First-principles data

Within HSE06 hybrid DFT, polar o-ZrO$_2$ with 3.12% of the cations replaced by Mg and 1.56% of the O sites left vacant as compensation (stress-free, Zr$_{31}$MgO$_{63}$ SQS supercell, one configuration) (remark: not checked against measurements) is found to have a calculated energy gap (counting any defect levels) of 5.2 eV. perovskite BaTiO$_3$ with 6 Ti replaced by Sn in a supercell of 8 formula units (single SQS, zero stress, space group P4mm) was studied in r2SCAN+rVV10 (remark: not checked against measurements), where its calculated energy gap equals 2.6 eV. Within HSE06 on r2SCAN+rVV10 geometries, Pca2₁ Hf$_{0.5}$Zr$_{0.5}$O$_2$ with 6.25% Ti on the cation sites ((111) layer under equibiaxial strain of +2%, one Hf$_{15}$Zr$_{15}$Ti$_2$O$_{64}$ special quasi-random cell, domain-wall-free switching with interchange of spacer and polar sublayers) (remark: another path to the same state is lower) is found to have a calculated energy gap (at the transition state) of 5.1 eV. a 4-layer stack of H-MoTe2 in AbA BcB CbC AcA stacking (stacking listed bottom to top, anions in uppercase) was studied in rev-vdW-DF2 with spin-orbit coupling (remark: not checked against measurements), where its calculated energy gap equals 0.8 eV. the layered Ruddlesden-Popper perovskite Ca$_3$Ti$_2$O$_7$ ((001) film at 0% biaxial strain, space group Cmc21) was studied in DFT (PBEsol) (remark: not checked against measurements), where its calculated energy gap equals 2.5 eV. Within HSE06 on r2SCAN+rVV10 geometries, polar orthorhombic (Pca21) HfO2 with Zr on 50% of the cation sites, with the dopants filling adjacent cation planes in turn, normal to the polar phase's c axis (stress-free, Hf16Zr16O64 cell, lowest unconstrained path found for polarization reversal in 32 formula units) is found to have a calculated energy gap (at the transition state) of 5.7 eV. a 5-layer stack of WSe2 in AbA BcB CbC BcB CbC stacking (stacking listed bottom to top, anions in uppercase) was studied in HSE06 on r2SCAN+rVV10 geometries (remark: not checked against measurements), where its calculated energy gap equals 1.6 eV. Within HSE06 on r2SCAN+rVV10 geometries, orthorhombic Pca2₁ Hf$_{0.5}$Zr$_{0.5}$O$_2$ ((011) film, 0% epitaxial strain, one Hf$_{16}$Zr$_{16}$O$_{64}$ SQS supercell) (remark: not checked against measurements) is found to have a calculated energy gap of 5.7 eV. Within DD-PBE0 on r2SCAN+rVV10 geometries, perovskite SrTiO3 with 7 Zr for Ti in 8 formula units (one quasi-random cell, stress-free, space group P-1) (remark: not checked against measurements) is found to have a calculated energy gap of 5.0 eV. Pca2₁ HfO$_2$ with Lu on 12.5% and Nb on 12.5% of the cation sites (zero stress, single Hf$_{24}$Lu$_4$Nb$_4$O$_{64}$ SQS, homogeneous polarization switching via Pbcm, O ions crossing the cation planes) was studied in HSE06 on r2SCAN+rVV10 geometries, where its calculated energy gap (at the transition state) equals 4.5 eV. Within HSE06 on r2SCAN+rVV10 geometries, lanthanum-doped GaN, hexagonal BN-like polymorph with planarity enforced, 8.33% cation-site doping (pinned to the wurtzite polymorph's (0001) surface mesh, biaxial in-plane strain of +2%, cation disorder from a single Ga$_{44}$La$_4$N$_{48}$ SQS) (remark: this method missed its lab check) is found to have a calculated energy gap (counting any defect levels) of 2.7 eV. Within DFT-LDA, the 8-formula-unit CaTiO$_3$ perovskite supercell with 4 La substituted for Ca and 4 Ga for Ti (SG P1, 1 SQS cell, unstressed) (remark: not checked against measurements) is found to have a calculated energy gap of 2.7 eV.